Simulation summary

LAK on r2SCAN geometries predicts that an O atom (bonded to 1 In and 2 Ga; 2.26 Å from the defect) at an O vacancy (charge 0; the missing O was bonded to 3 Ga; nearest metals Ga at 1.4 Å, Ga at 1.8 Å, Ga at 2.2 Å, Ga at 3.4 Å and Ga at 3.4 Å) in a-InGaO (In:Ga = 1:5) (remark: such values missed their lab check; a learned potential made the glass) has an oxygen-17 quadrupolar coupling C_Q of 5.56 MHz.
r2SCAN gives an O atom (bonded to 2 In and 1 Ga; to 2 In, 1 Ga and 1 Zn without the defect; 2.85 Å from the defect) at an O vacancy (charge 0; the missing O was bonded to 2 In, 1 Ga and 1 Zn; nearest metals Zn at 1.4 Å, In at 1.8 Å, In at 2.3 Å, Ga at 2.7 Å and Ga at 3.8 Å) in amorphous 2:3:1 indium-gallium-zinc oxide (remark: such values missed their lab check; a learned potential made the glass) an oxygen-17 quadrupolar coupling C_Q of 4.50 MHz and an asymmetry parameter of the nuclear quadrupole interaction of 0.40.
LAK on r2SCAN geometries gives an O atom (bonded to 2 Ga and 1 Zn at 1.84 to 2.01 Å) (the lower in coupling of 2 such) in amorphous Ga-Zn oxide (Ga:Zn = 1:1) (defect-free, quenched sample 8) (remark: such values missed their lab check; a learned potential made the glass; the sign means little, as η is near 1) an oxygen-17 quadrupolar coupling C_Q of -4.85 MHz.
r2SCAN predicts that an O atom (bonded to 1 In and 3 Zn; 2.79 Å from the defect) at an O vacancy holding one H (charge -1; as H on metal; the missing O was bonded to 2 In and 1 Zn; nearest metals Zn at 1.9 Å, In at 2.1 Å, In at 2.2 Å, Zn at 2.6 Å and Zn at 2.9 Å) in a-InZnO (In:Zn = 1:3) (remark: such values missed their lab check; a learned potential made the glass; it may ionize in a larger cell; metals trap two of the electrons, and in HSE06 such forms are almost never as stable as charge +1) has an oxygen-17 quadrupolar coupling C_Q of 2.97 MHz and an asymmetry parameter of the nuclear quadrupole interaction of 0.55.